{"formula": "c-boron nitride", "case": "vanadium-on-B substitution, charge 0, spin 1, about Td symmetry, nucleus: B with 4 N at 1.56 to 1.57 Å, 4.42 Å from the atom with the most spin, mean of 12 alike", "xc": "hybrid DFT (HSE06)", "remark": "in a test radical the isotropic part was over 25% off the all-electron value", "boron-11 hyperfine tensor eigenvalue closest to zero [MHz]": -0.27, "intermediate-magnitude principal value of A(¹¹B) [MHz]": -0.32, "largest-magnitude principal value of A(¹¹B) [MHz]": 0.53, "core-polarization contribution to the ¹¹B isotropic hyperfine coupling constant [MHz]": 0.00}
{"formula": "wurtzite aluminum nitride", "case": "B-on-Al substitution complexed with an Y-on-Al substitution, charge -1, spin 1/2, about Cs symmetry, nucleus: B with 3 N at 1.52 to 1.59 Å and 2 Al at 2.38 to 2.39 Å, part of the defect and with the most spin", "xc": "hybrid DFT (HSE06)", "remark": "in a test radical the isotropic part was over 25% off the all-electron value", "boron-11 hyperfine tensor eigenvalue closest to zero [MHz]": 51.4, "intermediate-magnitude principal value of A(¹¹B) [MHz]": 51.8, "largest-magnitude principal value of A(¹¹B) [MHz]": 144, "core-polarization contribution to the ¹¹B isotropic hyperfine coupling constant [MHz]": -41.5}